Relaxed structures from a DFT study of these cases:
- a 2-atom Zn cluster on bare wurtzite ZnO(10-10)
- a single Zn adatom on bare wurtzite ZnO(10-10)
- a 3-atom Zn cluster on bare wurtzite ZnO(10-10)
- a 4-atom Zn cluster on bare wurtzite ZnO(10-10)
- a 5-atom Zn cluster on bare wurtzite ZnO(10-10)
- a 6-atom Zn cluster on bare wurtzite ZnO(10-10)

They can include metastable forms and reference structures, such as a clean host or a free molecule. Learned potentials proposed many of the starting structures, and made any amorphous part.

A slab (O64Zn68), relaxed in r2SCAN+rVV10 with the first 64 atoms held:
132
Lattice="12.9027 0 0 0 10.3924 0 0 0 27.8" pbc="T T F"
O 1.607 1.972 2
O 4.833 1.972 2
O 8.059 1.972 2
O 11.284 1.972 2
O 1.607 7.168 2
O 4.833 7.168 2
O 8.059 7.168 2
O 11.284 7.168 2
Zn 1.607 0.163 2.344
Zn 4.833 0.163 2.344
Zn 8.059 0.163 2.344
Zn 11.284 0.163 2.344
Zn 1.607 5.359 2.344
Zn 4.833 5.359 2.344
Zn 8.059 5.359 2.344
Zn 11.284 5.359 2.344
Zn 3.22 2.578 2.815
Zn 6.446 2.578 2.815
Zn 9.671 2.578 2.815
Zn 12.897 2.578 2.815
Zn 3.22 7.774 2.815
Zn 6.446 7.774 2.815
Zn 9.671 7.774 2.815
Zn 12.897 7.774 2.815
O 3.22 4.541 2.964
O 6.446 4.541 2.964
O 9.671 4.541 2.964
O 12.897 4.541 2.964
O 3.22 9.737 2.964
O 6.446 9.737 2.964
O 9.671 9.737 2.964
O 12.897 9.737 2.964
O 3.22 1.941 4.765
O 6.446 1.941 4.765
O 9.671 1.941 4.765
O 12.897 1.941 4.765
O 3.22 7.137 4.765
O 6.446 7.137 4.765
O 9.671 7.137 4.765
O 12.897 7.137 4.765
Zn 3.22 5.179 4.878
Zn 6.446 5.179 4.878
Zn 9.671 5.179 4.878
Zn 12.897 5.179 4.878
Zn 3.22 10.376 4.878
Zn 6.446 10.376 4.878
Zn 9.671 10.376 4.878
Zn 12.897 10.376 4.878
Zn 1.607 2.556 5.675
Zn 4.833 2.556 5.675
Zn 8.059 2.556 5.675
Zn 11.284 2.556 5.675
Zn 1.607 7.752 5.675
Zn 4.833 7.752 5.675
Zn 8.059 7.752 5.675
Zn 11.284 7.752 5.675
O 1.607 4.53 5.758
O 4.833 4.53 5.758
O 8.059 4.53 5.758
O 11.284 4.53 5.758
O 1.607 9.726 5.758
O 4.833 9.726 5.758
O 8.059 9.726 5.758
O 11.284 9.726 5.758
O 8.063 1.927 7.545
O 4.829 7.121 7.549
O 8.059 7.14 7.549
O 1.605 1.934 7.572
O 4.85 1.949 7.569
O 11.26 1.947 7.574
Zn 4.827 5.149 7.637
Zn 11.281 5.149 7.643
Zn 1.605 5.152 7.649
Zn 8.063 5.175 7.615
O 1.615 7.131 7.567
O 11.286 7.126 7.561
Zn 1.608 10.348 7.647
Zn 4.818 10.373 7.62
Zn 8.066 10.356 7.621
Zn 11.295 10.365 7.634
Zn 6.437 7.775 8.433
Zn 9.667 7.773 8.44
Zn 12.9 7.772 8.446
Zn 3.229 2.572 8.455
Zn 6.486 2.566 8.486
Zn 9.63 2.574 8.501
Zn 12.883 2.576 8.452
O 6.463 4.533 8.527
Zn 3.237 7.774 8.458
O 6.439 9.738 8.518
O 9.674 9.735 8.539
O 3.222 4.533 8.561
O 9.652 4.545 8.557
O 12.89 4.538 8.564
O 3.23 9.739 8.566
O 12.897 9.735 8.564
O 6.466 7.092 10.289
O 9.665 7.089 10.329
Zn 6.422 0.039 10.365
Zn 9.699 0.05 10.418
O 3.239 1.928 10.381
O 12.882 1.935 10.375
O 6.5 1.994 10.382
O 9.601 2.006 10.399
Zn 6.457 5.101 10.41
O 3.235 7.139 10.361
O 12.892 7.136 10.368
Zn 9.657 5.098 10.463
Zn 3.221 5.164 10.506
Zn 12.878 5.166 10.517
Zn 3.23 10.349 10.496
Zn 12.895 10.359 10.519
Zn 1.609 2.745 10.967
Zn 11.255 2.737 11.005
Zn 4.862 2.753 10.996
Zn 1.614 7.94 10.981
Zn 11.258 7.944 10.956
Zn 8.064 7.862 11.081
Zn 4.867 7.733 11.18
O 8.046 9.738 11.209
O 1.603 4.558 11.31
O 4.858 4.581 11.322
O 11.26 4.561 11.344
O 4.88 9.741 11.342
O 1.619 9.756 11.328
O 11.249 9.758 11.303
O 8.04 4.544 11.516
Zn 8.044 2.511 11.657
Zn 7.905 5.999 12.775
Zn 7.997 0.418 13.018
Zn 5.411 9.096 13.185
Zn 7.712 8.407 13.787

A slab (O64Zn68), relaxed in r2SCAN+rVV10 with the first 64 atoms held:
132
Lattice="12.9027 0 0 0 10.3924 0 0 0 27.8" pbc="T T F"
O 1.607 1.972 2
O 4.833 1.972 2
O 8.059 1.972 2
O 11.284 1.972 2
O 1.607 7.168 2
O 4.833 7.168 2
O 8.059 7.168 2
O 11.284 7.168 2
Zn 1.607 0.163 2.344
Zn 4.833 0.163 2.344
Zn 8.059 0.163 2.344
Zn 11.284 0.163 2.344
Zn 1.607 5.359 2.344
Zn 4.833 5.359 2.344
Zn 8.059 5.359 2.344
Zn 11.284 5.359 2.344
Zn 3.22 2.578 2.815
Zn 6.446 2.578 2.815
Zn 9.671 2.578 2.815
Zn 12.897 2.578 2.815
Zn 3.22 7.774 2.815
Zn 6.446 7.774 2.815
Zn 9.671 7.774 2.815
Zn 12.897 7.774 2.815
O 3.22 4.541 2.964
O 6.446 4.541 2.964
O 9.671 4.541 2.964
O 12.897 4.541 2.964
O 3.22 9.737 2.964
O 6.446 9.737 2.964
O 9.671 9.737 2.964
O 12.897 9.737 2.964
O 3.22 1.941 4.765
O 6.446 1.941 4.765
O 9.671 1.941 4.765
O 12.897 1.941 4.765
O 3.22 7.137 4.765
O 6.446 7.137 4.765
O 9.671 7.137 4.765
O 12.897 7.137 4.765
Zn 3.22 5.179 4.878
Zn 6.446 5.179 4.878
Zn 9.671 5.179 4.878
Zn 12.897 5.179 4.878
Zn 3.22 10.376 4.878
Zn 6.446 10.376 4.878
Zn 9.671 10.376 4.878
Zn 12.897 10.376 4.878
Zn 1.607 2.556 5.675
Zn 4.833 2.556 5.675
Zn 8.059 2.556 5.675
Zn 11.284 2.556 5.675
Zn 1.607 7.752 5.675
Zn 4.833 7.752 5.675
Zn 8.059 7.752 5.675
Zn 11.284 7.752 5.675
O 1.607 4.53 5.758
O 4.833 4.53 5.758
O 8.059 4.53 5.758
O 11.284 4.53 5.758
O 1.607 9.726 5.758
O 4.833 9.726 5.758
O 8.059 9.726 5.758
O 11.284 9.726 5.758
O 4.823 7.123 7.545
O 1.625 1.936 7.572
O 4.839 1.929 7.551
O 8.056 1.944 7.555
O 11.279 1.942 7.568
Zn 1.608 5.156 7.643
Zn 4.809 5.157 7.621
Zn 8.066 5.181 7.612
Zn 11.293 5.157 7.643
O 1.627 7.131 7.569
O 8.047 7.148 7.563
O 11.284 7.134 7.571
Zn 1.609 10.35 7.649
Zn 4.816 10.353 7.63
Zn 8.064 10.371 7.617
Zn 11.287 10.358 7.638
Zn 0.008 2.575 8.446
Zn 9.654 2.605 8.439
Zn 0.014 7.771 8.448
Zn 9.663 7.767 8.445
Zn 3.255 2.544 8.503
Zn 6.435 2.562 8.476
O 3.221 4.513 8.543
O 6.451 4.527 8.489
Zn 3.251 7.779 8.503
Zn 6.404 7.778 8.46
O 6.459 9.741 8.521
O 12.895 4.537 8.564
O 9.659 4.568 8.565
O 3.22 9.741 8.556
O 9.66 9.732 8.556
O 12.887 9.733 8.559
O 6.444 1.957 10.343
O 9.664 1.967 10.332
Zn 6.433 5.151 10.331
O 6.432 7.118 10.32
Zn 9.695 0.003 10.435
O 0.001 1.936 10.368
O 3.269 1.902 10.397
Zn 3.201 5.167 10.442
O 3.258 7.126 10.37
O 12.899 7.127 10.369
O 9.646 7.153 10.387
Zn 6.346 10.372 10.392
Zn 0.003 5.159 10.52
Zn 9.673 5.177 10.481
Zn 3.251 10.306 10.53
Zn 12.898 10.359 10.512
Zn 1.649 2.713 10.986
Zn 11.292 2.758 10.97
Zn 1.647 7.923 10.982
Zn 7.997 7.925 10.973
Zn 11.294 7.953 10.969
Zn 8.063 2.614 11.235
O 1.621 4.533 11.316
O 4.842 4.501 11.267
O 11.264 4.571 11.329
O 4.864 9.645 11.294
O 1.601 9.739 11.317
O 11.255 9.766 11.322
Zn 4.818 2.539 11.402
O 8.027 4.55 11.351
O 8.039 9.77 11.373
Zn 4.84 7.773 11.491
Zn 7.843 0.699 12.811
Zn 5.147 5.759 12.82
Zn 7.369 4.554 13.264
Zn 5.983 2.458 13.529

A slab (O64Zn68), relaxed in r2SCAN+rVV10 with the first 64 atoms held:
132
Lattice="12.9027 0 0 0 10.3924 0 0 0 27.8" pbc="T T F"
O 1.607 1.972 2
O 4.833 1.972 2
O 8.059 1.972 2
O 11.284 1.972 2
O 1.607 7.168 2
O 4.833 7.168 2
O 8.059 7.168 2
O 11.284 7.168 2
Zn 1.607 0.163 2.344
Zn 4.833 0.163 2.344
Zn 8.059 0.163 2.344
Zn 11.284 0.163 2.344
Zn 1.607 5.359 2.344
Zn 4.833 5.359 2.344
Zn 8.059 5.359 2.344
Zn 11.284 5.359 2.344
Zn 3.22 2.578 2.815
Zn 6.446 2.578 2.815
Zn 9.671 2.578 2.815
Zn 12.897 2.578 2.815
Zn 3.22 7.774 2.815
Zn 6.446 7.774 2.815
Zn 9.671 7.774 2.815
Zn 12.897 7.774 2.815
O 3.22 4.541 2.964
O 6.446 4.541 2.964
O 9.671 4.541 2.964
O 12.897 4.541 2.964
O 3.22 9.737 2.964
O 6.446 9.737 2.964
O 9.671 9.737 2.964
O 12.897 9.737 2.964
O 3.22 1.941 4.765
O 6.446 1.941 4.765
O 9.671 1.941 4.765
O 12.897 1.941 4.765
O 3.22 7.137 4.765
O 6.446 7.137 4.765
O 9.671 7.137 4.765
O 12.897 7.137 4.765
Zn 3.22 5.179 4.878
Zn 6.446 5.179 4.878
Zn 9.671 5.179 4.878
Zn 12.897 5.179 4.878
Zn 3.22 10.376 4.878
Zn 6.446 10.376 4.878
Zn 9.671 10.376 4.878
Zn 12.897 10.376 4.878
Zn 1.607 2.556 5.675
Zn 4.833 2.556 5.675
Zn 8.059 2.556 5.675
Zn 11.284 2.556 5.675
Zn 1.607 7.752 5.675
Zn 4.833 7.752 5.675
Zn 8.059 7.752 5.675
Zn 11.284 7.752 5.675
O 1.607 4.53 5.758
O 4.833 4.53 5.758
O 8.059 4.53 5.758
O 11.284 4.53 5.758
O 1.607 9.726 5.758
O 4.833 9.726 5.758
O 8.059 9.726 5.758
O 11.284 9.726 5.758
O 1.608 1.936 7.55
O 4.817 1.941 7.576
O 8.074 1.941 7.576
O 11.283 1.936 7.55
Zn 1.65 5.169 7.604
Zn 11.241 5.169 7.604
O 1.619 7.143 7.564
O 4.835 7.122 7.567
O 8.057 7.122 7.567
O 11.272 7.143 7.564
Zn 1.622 10.37 7.619
Zn 4.831 10.359 7.644
Zn 8.06 10.359 7.644
Zn 11.269 10.37 7.619
Zn 4.832 5.138 7.656
Zn 8.06 5.138 7.656
O 12.897 4.546 8.431
Zn 6.446 7.777 8.446
Zn 12.897 7.781 8.403
Zn 3.19 2.596 8.475
Zn 6.446 2.565 8.455
Zn 9.701 2.596 8.475
Zn 12.897 2.575 8.462
Zn 3.233 7.763 8.457
Zn 9.658 7.763 8.457
O 6.446 4.53 8.577
O 3.205 4.562 8.606
O 9.686 4.562 8.606
O 3.205 9.729 8.585
O 6.446 9.74 8.576
O 9.686 9.729 8.585
O 12.897 9.736 8.551
Zn 12.897 5.166 10.24
O 12.897 2.002 10.331
O 12.897 7.148 10.335
Zn 12.897 0.059 10.366
O 6.446 1.94 10.389
O 3.188 1.986 10.373
O 9.703 1.986 10.373
O 3.211 7.114 10.386
O 6.446 7.135 10.368
O 9.68 7.114 10.386
Zn 3.247 0.03 10.465
Zn 9.645 0.03 10.465
Zn 6.446 5.163 10.524
Zn 6.446 10.367 10.533
Zn 3.158 5.131 10.559
Zn 9.734 5.13 10.559
Zn 4.825 2.762 10.995
Zn 8.066 2.762 10.995
Zn 1.609 7.914 10.981
Zn 4.832 7.941 10.987
Zn 8.059 7.941 10.987
Zn 11.282 7.914 10.981
O 4.808 4.58 11.341
O 8.083 4.58 11.341
O 4.807 9.757 11.34
O 8.085 9.756 11.34
Zn 1.605 2.607 11.383
Zn 11.287 2.607 11.383
O 1.464 4.584 11.41
O 11.427 4.584 11.41
O 1.581 9.75 11.407
O 11.311 9.75 11.407
Zn 12.897 4.25 12.83
Zn 1.395 0.61 12.924
Zn 11.496 0.61 12.924
Zn 12.897 2.239 14.07

A slab (O64Zn68), relaxed in r2SCAN+rVV10 with the first 64 atoms held:
132
Lattice="12.9027 0 0 0 10.3924 0 0 0 27.8" pbc="T T F"
O 1.607 1.972 2
O 4.833 1.972 2
O 8.059 1.972 2
O 11.284 1.972 2
O 1.607 7.168 2
O 4.833 7.168 2
O 8.059 7.168 2
O 11.284 7.168 2
Zn 1.607 0.163 2.344
Zn 4.833 0.163 2.344
Zn 8.059 0.163 2.344
Zn 11.284 0.163 2.344
Zn 1.607 5.359 2.344
Zn 4.833 5.359 2.344
Zn 8.059 5.359 2.344
Zn 11.284 5.359 2.344
Zn 3.22 2.578 2.815
Zn 6.446 2.578 2.815
Zn 9.671 2.578 2.815
Zn 12.897 2.578 2.815
Zn 3.22 7.774 2.815
Zn 6.446 7.774 2.815
Zn 9.671 7.774 2.815
Zn 12.897 7.774 2.815
O 3.22 4.541 2.964
O 6.446 4.541 2.964
O 9.671 4.541 2.964
O 12.897 4.541 2.964
O 3.22 9.737 2.964
O 6.446 9.737 2.964
O 9.671 9.737 2.964
O 12.897 9.737 2.964
O 3.22 1.941 4.765
O 6.446 1.941 4.765
O 9.671 1.941 4.765
O 12.897 1.941 4.765
O 3.22 7.137 4.765
O 6.446 7.137 4.765
O 9.671 7.137 4.765
O 12.897 7.137 4.765
Zn 3.22 5.179 4.878
Zn 6.446 5.179 4.878
Zn 9.671 5.179 4.878
Zn 12.897 5.179 4.878
Zn 3.22 10.376 4.878
Zn 6.446 10.376 4.878
Zn 9.671 10.376 4.878
Zn 12.897 10.376 4.878
Zn 1.607 2.556 5.675
Zn 4.833 2.556 5.675
Zn 8.059 2.556 5.675
Zn 11.284 2.556 5.675
Zn 1.607 7.752 5.675
Zn 4.833 7.752 5.675
Zn 8.059 7.752 5.675
Zn 11.284 7.752 5.675
O 1.607 4.53 5.758
O 4.833 4.53 5.758
O 8.059 4.53 5.758
O 11.284 4.53 5.758
O 1.607 9.726 5.758
O 4.833 9.726 5.758
O 8.059 9.726 5.758
O 11.284 9.726 5.758
O 1.606 7.131 7.548
O 4.834 7.131 7.549
O 1.595 1.946 7.564
O 4.846 1.946 7.564
O 8.06 1.925 7.567
O 11.283 1.925 7.567
Zn 1.593 5.172 7.62
Zn 4.847 5.172 7.621
Zn 8.056 5.162 7.646
Zn 11.288 5.162 7.646
O 8.043 7.136 7.575
O 11.301 7.137 7.575
Zn 1.564 10.365 7.605
Zn 4.876 10.365 7.605
Zn 8.057 10.334 7.657
Zn 11.286 10.334 7.657
Zn 3.22 2.58 8.405
Zn 9.672 2.581 8.446
O 3.22 9.746 8.434
Zn 6.459 2.566 8.46
Zn 12.884 2.566 8.46
Zn 0.026 7.791 8.475
Zn 3.22 7.775 8.46
Zn 6.415 7.791 8.474
Zn 9.672 7.76 8.455
O 0.01 4.532 8.587
O 3.22 4.536 8.55
O 6.431 4.532 8.587
O 9.672 4.544 8.574
O 9.671 9.725 8.576
O 0.009 9.757 8.606
O 6.431 9.757 8.606
Zn 3.22 10.356 10.249
O 3.22 1.948 10.337
O 3.219 7.197 10.322
O 0.006 1.916 10.388
O 6.434 1.916 10.388
O 9.671 1.938 10.368
Zn 3.22 5.255 10.366
O 9.672 7.136 10.389
O 0.024 7.18 10.371
O 6.417 7.18 10.37
Zn 6.469 5.225 10.471
Zn 9.672 5.169 10.533
Zn 12.876 5.225 10.471
Zn 9.671 10.359 10.524
Zn 0.062 10.323 10.563
Zn 6.379 10.323 10.563
Zn 1.607 2.719 10.984
Zn 4.832 2.72 10.983
Zn 8.056 2.741 10.987
Zn 11.286 2.741 10.987
Zn 8.051 7.958 10.994
Zn 11.293 7.958 10.994
O 8.034 4.557 11.337
O 11.311 4.557 11.337
O 8.034 9.777 11.339
O 11.309 9.777 11.339
O 1.637 4.553 11.409
O 4.805 4.554 11.408
Zn 1.61 7.794 11.389
Zn 4.829 7.792 11.384
O 1.75 9.772 11.413
O 4.691 9.77 11.412
Zn 3.221 9.419 12.839
Zn 1.835 5.815 12.934
Zn 4.605 5.815 12.934
Zn 3.22 7.435 14.129

A slab (O64Zn68), relaxed in PBEsol with the first 64 atoms held:
132
Lattice="12.9027 0 0 0 10.3924 0 0 0 27.8" pbc="T T F"
O 1.607 1.972 2
O 4.833 1.972 2
O 8.059 1.972 2
O 11.284 1.972 2
O 1.607 7.168 2
O 4.833 7.168 2
O 8.059 7.168 2
O 11.284 7.168 2
Zn 1.607 0.163 2.344
Zn 4.833 0.163 2.344
Zn 8.059 0.163 2.344
Zn 11.284 0.163 2.344
Zn 1.607 5.359 2.344
Zn 4.833 5.359 2.344
Zn 8.059 5.359 2.344
Zn 11.284 5.359 2.344
Zn 3.22 2.578 2.815
Zn 6.446 2.578 2.815
Zn 9.671 2.578 2.815
Zn 12.897 2.578 2.815
Zn 3.22 7.774 2.815
Zn 6.446 7.774 2.815
Zn 9.671 7.774 2.815
Zn 12.897 7.774 2.815
O 3.22 4.541 2.964
O 6.446 4.541 2.964
O 9.671 4.541 2.964
O 12.897 4.541 2.964
O 3.22 9.737 2.964
O 6.446 9.737 2.964
O 9.671 9.737 2.964
O 12.897 9.737 2.964
O 3.22 1.941 4.765
O 6.446 1.941 4.765
O 9.671 1.941 4.765
O 12.897 1.941 4.765
O 3.22 7.137 4.765
O 6.446 7.137 4.765
O 9.671 7.137 4.765
O 12.897 7.137 4.765
Zn 3.22 5.179 4.878
Zn 6.446 5.179 4.878
Zn 9.671 5.179 4.878
Zn 12.897 5.179 4.878
Zn 3.22 10.376 4.878
Zn 6.446 10.376 4.878
Zn 9.671 10.376 4.878
Zn 12.897 10.376 4.878
Zn 1.607 2.556 5.675
Zn 4.833 2.556 5.675
Zn 8.059 2.556 5.675
Zn 11.284 2.556 5.675
Zn 1.607 7.752 5.675
Zn 4.833 7.752 5.675
Zn 8.059 7.752 5.675
Zn 11.284 7.752 5.675
O 1.607 4.53 5.758
O 4.833 4.53 5.758
O 8.059 4.53 5.758
O 11.284 4.53 5.758
O 1.607 9.726 5.758
O 4.833 9.726 5.758
O 8.059 9.726 5.758
O 11.284 9.726 5.758
O 1.605 1.934 7.575
O 4.85 1.95 7.575
O 8.063 1.931 7.555
O 11.26 1.948 7.58
Zn 4.829 5.147 7.642
Zn 11.281 5.147 7.648
Zn 8.063 5.172 7.622
O 1.616 7.131 7.572
O 4.829 7.122 7.556
O 8.06 7.14 7.555
O 11.286 7.126 7.566
Zn 1.607 10.348 7.65
Zn 4.816 10.372 7.625
Zn 8.066 10.357 7.625
Zn 11.296 10.365 7.638
Zn 1.605 5.151 7.652
Zn 6.437 7.775 8.441
Zn 9.669 7.774 8.448
Zn 3.228 2.575 8.461
Zn 6.482 2.567 8.498
Zn 9.633 2.575 8.512
Zn 12.885 2.577 8.459
O 6.463 4.535 8.548
Zn 3.236 7.773 8.469
Zn 12.901 7.773 8.452
O 6.439 9.74 8.533
O 3.222 4.537 8.574
O 9.652 4.546 8.576
O 12.89 4.54 8.577
O 3.228 9.739 8.58
O 9.674 9.739 8.552
O 12.896 9.737 8.576
O 6.465 7.096 10.307
O 9.669 7.093 10.346
Zn 6.415 0.038 10.38
Zn 9.71 0.05 10.434
O 3.233 1.931 10.392
O 12.885 1.936 10.387
O 6.496 1.994 10.406
O 9.607 2.006 10.422
Zn 6.454 5.105 10.435
O 3.235 7.141 10.382
O 12.894 7.136 10.379
Zn 9.662 5.104 10.484
Zn 3.22 5.165 10.524
Zn 12.88 5.167 10.534
Zn 3.219 10.354 10.51
Zn 12.896 10.362 10.536
Zn 1.607 2.765 10.965
Zn 4.853 2.768 10.993
Zn 11.264 2.756 11
Zn 1.611 7.957 10.977
Zn 11.265 7.961 10.95
Zn 8.066 7.875 11.08
Zn 4.866 7.751 11.185
O 8.049 9.749 11.23
O 1.603 4.57 11.345
O 11.255 9.766 11.336
O 4.856 4.589 11.356
O 11.263 4.572 11.376
O 1.615 9.765 11.362
O 4.869 9.754 11.368
O 8.044 4.546 11.548
Zn 8.044 2.52 11.647
Zn 7.908 6.025 12.789
Zn 7.984 0.425 13.036
Zn 5.43 9.118 13.202
Zn 7.712 8.406 13.806

A slab (O64Zn68), relaxed in rev-vdW-DF2 with the first 64 atoms held:
132
Lattice="12.9027 0 0 0 10.3924 0 0 0 27.8" pbc="T T F"
O 1.607 1.972 2
O 4.833 1.972 2
O 8.059 1.972 2
O 11.284 1.972 2
O 1.607 7.168 2
O 4.833 7.168 2
O 8.059 7.168 2
O 11.284 7.168 2
Zn 1.607 0.163 2.344
Zn 4.833 0.163 2.344
Zn 8.059 0.163 2.344
Zn 11.284 0.163 2.344
Zn 1.607 5.359 2.344
Zn 4.833 5.359 2.344
Zn 8.059 5.359 2.344
Zn 11.284 5.359 2.344
Zn 3.22 2.578 2.815
Zn 6.446 2.578 2.815
Zn 9.671 2.578 2.815
Zn 12.897 2.578 2.815
Zn 3.22 7.774 2.815
Zn 6.446 7.774 2.815
Zn 9.671 7.774 2.815
Zn 12.897 7.774 2.815
O 3.22 4.541 2.964
O 6.446 4.541 2.964
O 9.671 4.541 2.964
O 12.897 4.541 2.964
O 3.22 9.737 2.964
O 6.446 9.737 2.964
O 9.671 9.737 2.964
O 12.897 9.737 2.964
O 3.22 1.941 4.765
O 6.446 1.941 4.765
O 9.671 1.941 4.765
O 12.897 1.941 4.765
O 3.22 7.137 4.765
O 6.446 7.137 4.765
O 9.671 7.137 4.765
O 12.897 7.137 4.765
Zn 3.22 5.179 4.878
Zn 6.446 5.179 4.878
Zn 9.671 5.179 4.878
Zn 12.897 5.179 4.878
Zn 3.22 10.376 4.878
Zn 6.446 10.376 4.878
Zn 9.671 10.376 4.878
Zn 12.897 10.376 4.878
Zn 1.607 2.556 5.675
Zn 4.833 2.556 5.675
Zn 8.059 2.556 5.675
Zn 11.284 2.556 5.675
Zn 1.607 7.752 5.675
Zn 4.833 7.752 5.675
Zn 8.059 7.752 5.675
Zn 11.284 7.752 5.675
O 1.607 4.53 5.758
O 4.833 4.53 5.758
O 8.059 4.53 5.758
O 11.284 4.53 5.758
O 1.607 9.726 5.758
O 4.833 9.726 5.758
O 8.059 9.726 5.758
O 11.284 9.726 5.758
O 1.606 1.936 7.596
O 4.85 1.949 7.598
O 8.062 1.932 7.576
O 11.262 1.949 7.601
Zn 8.063 5.158 7.646
O 1.613 7.133 7.592
O 4.829 7.124 7.577
O 8.057 7.139 7.577
O 11.286 7.128 7.587
Zn 8.064 10.347 7.649
Zn 1.605 5.143 7.678
Zn 4.826 5.138 7.665
Zn 11.286 5.139 7.671
Zn 1.607 10.339 7.676
Zn 4.818 10.359 7.652
Zn 11.297 10.355 7.663
Zn 3.229 2.561 8.521
Zn 12.886 2.565 8.519
Zn 3.234 7.76 8.523
Zn 6.437 7.759 8.505
Zn 9.667 7.758 8.506
Zn 12.9 7.762 8.512
Zn 6.481 2.549 8.56
Zn 9.635 2.559 8.567
O 3.221 4.537 8.633
O 6.461 4.532 8.6
O 9.656 4.544 8.625
O 12.892 4.541 8.639
O 3.228 9.74 8.638
O 6.441 9.739 8.594
O 9.673 9.737 8.607
O 12.896 9.739 8.639
O 3.228 7.136 10.449
O 6.46 7.098 10.392
O 9.665 7.096 10.421
Zn 6.419 0.008 10.472
Zn 9.7 0.025 10.507
O 3.237 1.929 10.468
O 12.884 1.937 10.463
O 6.502 1.983 10.483
O 9.606 1.997 10.49
Zn 6.456 5.096 10.503
Zn 9.663 5.096 10.548
O 12.894 7.136 10.454
Zn 3.221 5.151 10.6
Zn 12.881 5.156 10.617
Zn 3.226 10.339 10.592
Zn 12.895 10.352 10.62
Zn 1.609 2.74 11.116
Zn 4.861 2.744 11.139
Zn 11.258 2.734 11.143
Zn 1.612 7.935 11.127
Zn 11.263 7.939 11.096
Zn 8.061 7.863 11.207
Zn 4.858 7.742 11.295
O 8.05 9.746 11.372
O 1.605 4.565 11.466
O 4.861 4.586 11.466
O 11.258 4.57 11.488
O 4.872 9.74 11.485
O 1.617 9.763 11.48
O 11.249 9.764 11.455
O 8.045 4.551 11.626
Zn 8.049 2.531 11.736
Zn 7.922 5.989 12.97
Zn 8.032 0.472 13.204
Zn 5.304 9.08 13.421
Zn 7.708 8.439 14.059

A slab (O64Zn68), relaxed in PBEsol with the first 64 atoms held:
132
Lattice="12.9027 0 0 0 10.3924 0 0 0 27.8" pbc="T T F"
O 1.607 1.972 2
O 4.833 1.972 2
O 8.059 1.972 2
O 11.284 1.972 2
O 1.607 7.168 2
O 4.833 7.168 2
O 8.059 7.168 2
O 11.284 7.168 2
Zn 1.607 0.163 2.344
Zn 4.833 0.163 2.344
Zn 8.059 0.163 2.344
Zn 11.284 0.163 2.344
Zn 1.607 5.359 2.344
Zn 4.833 5.359 2.344
Zn 8.059 5.359 2.344
Zn 11.284 5.359 2.344
Zn 3.22 2.578 2.815
Zn 6.446 2.578 2.815
Zn 9.671 2.578 2.815
Zn 12.897 2.578 2.815
Zn 3.22 7.774 2.815
Zn 6.446 7.774 2.815
Zn 9.671 7.774 2.815
Zn 12.897 7.774 2.815
O 3.22 4.541 2.964
O 6.446 4.541 2.964
O 9.671 4.541 2.964
O 12.897 4.541 2.964
O 3.22 9.737 2.964
O 6.446 9.737 2.964
O 9.671 9.737 2.964
O 12.897 9.737 2.964
O 3.22 1.941 4.765
O 6.446 1.941 4.765
O 9.671 1.941 4.765
O 12.897 1.941 4.765
O 3.22 7.137 4.765
O 6.446 7.137 4.765
O 9.671 7.137 4.765
O 12.897 7.137 4.765
Zn 3.22 5.179 4.878
Zn 6.446 5.179 4.878
Zn 9.671 5.179 4.878
Zn 12.897 5.179 4.878
Zn 3.22 10.376 4.878
Zn 6.446 10.376 4.878
Zn 9.671 10.376 4.878
Zn 12.897 10.376 4.878
Zn 1.607 2.556 5.675
Zn 4.833 2.556 5.675
Zn 8.059 2.556 5.675
Zn 11.284 2.556 5.675
Zn 1.607 7.752 5.675
Zn 4.833 7.752 5.675
Zn 8.059 7.752 5.675
Zn 11.284 7.752 5.675
O 1.607 4.53 5.758
O 4.833 4.53 5.758
O 8.059 4.53 5.758
O 11.284 4.53 5.758
O 1.607 9.726 5.758
O 4.833 9.726 5.758
O 8.059 9.726 5.758
O 11.284 9.726 5.758
O 1.609 1.94 7.561
O 4.818 1.942 7.582
O 8.074 1.942 7.582
O 11.282 1.94 7.561
Zn 1.65 5.168 7.608
Zn 11.241 5.168 7.608
O 1.619 7.143 7.57
O 4.835 7.123 7.571
O 8.056 7.123 7.571
O 11.272 7.143 7.57
Zn 1.624 10.371 7.621
Zn 4.836 10.359 7.645
Zn 8.056 10.359 7.645
Zn 11.268 10.371 7.621
Zn 4.833 5.139 7.658
Zn 8.059 5.139 7.659
O 12.897 4.544 8.446
Zn 12.897 7.785 8.41
Zn 3.194 2.596 8.485
Zn 6.446 2.57 8.461
Zn 9.697 2.596 8.485
Zn 12.897 2.573 8.472
Zn 3.235 7.767 8.462
Zn 6.446 7.778 8.455
Zn 9.657 7.767 8.462
O 6.446 4.536 8.591
O 3.207 4.563 8.618
O 9.685 4.563 8.618
O 3.209 9.734 8.593
O 6.446 9.742 8.589
O 9.683 9.734 8.593
O 12.897 9.742 8.56
Zn 12.897 5.174 10.254
Zn 12.897 0.052 10.38
O 6.446 1.942 10.4
O 3.191 1.986 10.397
O 9.701 1.986 10.397
O 12.897 2.001 10.358
O 3.219 7.12 10.399
O 6.446 7.136 10.384
O 9.673 7.12 10.399
O 12.897 7.153 10.352
Zn 3.259 0.029 10.473
Zn 9.633 0.029 10.473
Zn 6.446 5.167 10.543
Zn 6.446 10.37 10.548
Zn 3.172 5.141 10.569
Zn 9.72 5.141 10.569
Zn 4.831 2.783 10.991
Zn 8.06 2.782 10.991
Zn 1.614 7.927 10.974
Zn 11.277 7.927 10.975
Zn 4.837 7.964 10.985
Zn 8.054 7.964 10.985
Zn 1.606 2.633 11.364
Zn 11.285 2.633 11.366
O 1.473 4.599 11.429
O 4.811 4.591 11.376
O 8.081 4.591 11.376
O 11.419 4.599 11.429
O 1.59 9.76 11.419
O 4.811 9.77 11.375
O 8.081 9.77 11.375
O 11.302 9.76 11.419
Zn 12.897 4.274 12.837
Zn 1.4 0.612 12.933
Zn 11.492 0.613 12.933
Zn 12.899 2.254 14.045
